## Mg2PtPd (Cmmm, no. 65), gold incorporated on the platinum sublattice, on 1 of 8 sublattice sites
HSE06 hybrid DFT results
DOS within ~0.4 eV of E_F: 0.214 states/eV per atom

## (1 1 0) MgWRh2 surface (P4/mmm, no. 123), 8.1 Å thin film
DFT-LDA results
DOS within ~0.2 eV of E_F: 0.732 states/eV per atom

## Nb10Ge7 (P-31m, no. 162), neutral missing germanium atom (6-fold site), 34 atoms per supercell
DFT (PBEsol) results
DOS within ~0.4 eV of E_F: 0.636 states/eV per atom

## BeZnTe2 (Pna21), (010) surface, 16.5 Å film
HSE12 results
EA: 2.81 eV

## Sr3PtSn3 (P-1, no. 2), lanthanum incorporated on the strontium sublattice (15-fold site), on 1 of 12 sublattice sites
r2SCAN meta-GGA results
remark: doubtful: the average over energy may be far from the value at the Fermi level itself, and can even change the other way
DOS within ~0.4 eV of E_F: 0.386 states/eV per atom

## Nb2Pd4TlGa (Pmmm, no. 47)
r2SCAN meta-GGA results
DOS within ~0.4 eV of E_F: 0.644 states/eV per atom

## ordered NbTe0.25S1.75 (P3m1, no. 156)
r²SCAN+D3(BJ) results
formation enthalpy: -1.14 eV per atom

## Ti2FeCoSb2 (R3m, no. 160), neutral antimony on the cobalt site, 24 atoms per supercell
PBEsol+DMFT results
largest long-lived d-shell local moment in the paramagnetic state: 0.142 Bohr magnetons
maximum short-time (τ = 0) d-shell moment: 1.683 Bohr magnetons

## ZrTi2Nb6 (C2/m), (010) surface, 4.6 Å film
HSE06 hybrid DFT results
WF: 4.34 eV

## Hf3Ti3CoSb2 (P-62m, no. 189)
r2SCAN meta-GGA results
elastic tensor component C33: 200.2 GPa
elastic tensor component C44: 79.61 GPa
VRH Poisson's ratio: 0.267
polycrystalline P-wave velocity: 4.866 km s⁻¹
polycrystalline transverse sound velocity: 2.744 km s⁻¹
elastic-constant Debye temperature T_D: 340.6 K

## TiAgIn, (11-20) surface slab, around 9 angstroms thick, outermost silver swapped out for gold
r2SCAN meta-GGA results
DOS within ~0.2 eV of E_F: 0.911 states/eV per atom

## In5Al2NP6 (Cm, no. 8), cadmium incorporated on the indium sublattice (site 1 of 5), Cd doping level: 20%
r2SCAN meta-GGA results
lattice parameter along the a axis: 17.55 Å
cell parameter along the b axis: 3.950 Å
unit-cell edge length c: 9.854 Å
⟨d_NN⟩ (dopant site, 4-fold coordination): 2.455 Å
volumetric strain based on volume per atom: 0.343 %

## fergusonite gadolinium orthotantalate (C2/c, no. 15), zirconium incorporated on the gadolinium sublattice, on 1 of 4 sublattice sites
DFT (PBEsol) results
lattice parameter along the a axis: 6.889 Å
cell parameter along the b axis: 10.88 Å
unit-cell edge length c: 5.046 Å
⟨d_NN⟩ (dopant site, 8-fold coordination): 2.247 Å
volumetric strain based on volume per atom: -2.957 %

## Ta5Cu4Ge4 (P-1, no. 2), neutral nitrogen at an interstitial site, 26 atoms per supercell
HISS results
DOS within ~0.4 eV of E_F: 0.238 states/eV per atom

## Sr2TiMoO6 (P4/mmm)
SevenNet-0 (machine-learned potential) results
average volume per atom: 12.9 A^3/atom

## HfTiMoPd (P4mm), neutral Mo vacancy, 32-atom cell, from the pure elements
MS-PBEl results
remark: doubtful: it includes the strain energy of another functional's geometry
formation energy: 2.26 eV

## Hf3Rh2In3 (P31m, no. 157), neutral missing indium atom, 48-atom cell, μ_i = μ_i(pure element)
r2SCAN meta-GGA results
formation energy: 2.27 eV

## MgPt5P (P4/mmm, no. 123), selenium incorporated on the phosphorus sublattice, on 1 of 4 sublattice sites
SevenNet-0 (machine-learned potential) results
substitutional energy: 2.03 eV

## WTiMo2Te8 (P1), neutral Te vacancy (site 2 of 8), 24-atom cell, from the pure elements
r2SCAN meta-GGA results
remark: doubtful: it includes the strain energy of another functional's geometry
formation energy: 1.38 eV

## (10-10) YIrBi surface (P-62m, no. 189), 13.1 Å thin film
HSE06 hybrid DFT results
calculated bandgap energy: 0.00 eV

## PdAu2Sn2 (C2/c, no. 15)
r2SCAN meta-GGA results
smallest interatomic separation: 2.800 Å

## ordered Ga0.625Al0.375As0.5Sb0.5 (Cm, no. 8), neutral arsenic on the antimony site (site 3 of 4), 32 atoms per supercell
r2SCAN meta-GGA results
calculated widest gap in the density of states around E_F: 0.381 eV
calculated gap between the highest occupied and lowest unoccupied levels: 0.381 eV

## ScNi2B (P3_212, no. 153), palladium incorporated on the nickel sublattice, on 1 of 18 sublattice sites
r2SCAN meta-GGA results
lattice parameter along the a axis: 4.864 Å
unit-cell edge length c: 7.134 Å
⟨d_NN⟩ (dopant site, 2-fold coordination): 2.063 Å
volumetric strain based on volume per atom: 1.275 %

## (1 1 0) ordered TaW0.5Mo1.5N2 surface (P4mm, no. 99), 8.5 Å thin film
HSE06 hybrid DFT results
DOS within ~0.2 eV of E_F: 0.265 states/eV per atom